DD-r2SCANH gives ScInGaN3 (C2/m, No. 12) a theoretical maximum gap around the Fermi energy of 2.774 eV and a theoretical gap between the highest occupied and lowest unoccupied levels of 2.774 eV.

HSE06 hybrid DFT gives Hf replacing Lu (Hf_Lu) in C-type lutetium pyrosilicate (1-in-6 replacement) (remark: doubtful: differences from other cells or methods may come from unequal k-meshes, smearings or other settings) a largest atomic spin magnetic moment of 0.356 μB.

MACE-MPA-0 (machine-learned potential) gives S replacing Se (S_Se) (next to 3 Cd and 1 Mg) in ordered Mg0.125Cd0.75Zn0.125Se (P-42m, No. 111) (1-in-16 replacement) a substitution energy of -0.07 eV.

DFT (PBEsol) gives TbPd2Sn (Fm-3m) a net magnetization of 1.49 μ_B/atom.

optB88-vdW gives Bi replacing Hf (Bi_Hf) (site 2 of 3) in ordered Hf0.75Ti0.25S2 (P2, No. 3) (1-in-6 replacement) (remark: doubtful: it includes the strain energy of another functional's geometry) a substitution energy of 4.72 eV.

r2SCAN meta-GGA gives Bi substituting for Al (site 2 of 2) in D022 TiAl3 (I4/mmm) (1 in 27) an a of 3.849 Å, a length of lattice vector c of 8.618 Å, an average distance from the impurity site to the 12 nearest atoms of 2.929 Å and a ΔV/V (per-atom volumes) of 1.971 %.

rev-vdW-DF2 predicts that a neutral vacancy on the S sublattice (V_S) in MoTaS2Se2 (P-6m2, No. 187) (cell size N_atoms = 24) has a mean density of states in a window of roughly ±0.4 eV centred on EF of 0.246 states/eV per atom.

HSE06 hybrid DFT predicts that Pd replacing Ge (Pd_Ge) in iron digermanide (FeGe2) (I4/mcm, No. 140) (1-in-16 replacement) has a mean density of states in a window of roughly ±0.4 eV centred on EF of 0.294 states/eV per atom, a degree of spin polarisation around EF of 1.46 %, a total spin magnetic moment of the cell of 18.19 μB and a largest atomic spin magnetic moment of 2.798 μB.

DFT (PBEsol) predicts that the (010) surface plane of La6NSe3S2 (C2/m, No. 12) (6.1 Å slab) has a mean density of states in a window of roughly ±0.2 eV centred on EF of 0.549 states/eV per atom.

TPSS predicts that Mg2NiS4 (Cmmm, No. 65) (remark: doubtful: the gap is so narrow that the bands may be inverted) has an average electron effective mass of 0.41 m_e.

r2SCAN meta-GGA predicts that a neutral As interstitial (As_i) in ZrIrAs (Imm2, No. 44) (24-atom supercell, referenced to the pure elements) has a formation energy of 2.70 eV.

DFT (PBEsol) gives Sc2Ge (P4/nmm, No. 129) a formation enthalpy of -0.73 eV atom⁻¹.

LDA+SOC gives Mo replacing Sn (Mo_Sn) in Cu3Au-type Pd3Sn (1-in-8 replacement) (remark: doubtful: the moment doesn't fit the electron count, so bands are partly filled on this k-mesh) a total spin magnetic moment of the cell of 1.355 μB, a largest atomic spin magnetic moment of 0.591 μB and a maximum on-site orbital magnetic moment (absolute value) of 0.021 μB.

r2SCAN meta-GGA predicts that Ag3TeSe3F (R3m) has a volume per atom of 26.7 Å^3/atom.

r2SCAN meta-GGA predicts that Te replacing P (Te_P) (site 1 of 3) in Zr2Co12P7 (P-6, No. 174) (1-in-14 replacement) has a mean density of states in a window of roughly ±0.4 eV centred on EF of 0.435 states/eV per atom, a total spin magnetic moment of the cell of 14.72 μB and a largest atomic spin magnetic moment of 1.196 μB.

HSE06 hybrid DFT gives the (001) surface plane of epsilon-Au3In (10.3 Å slab) (remark: doubtful: it includes the strain energy of another functional's geometry) a surface energy σ of 0.68 J/m².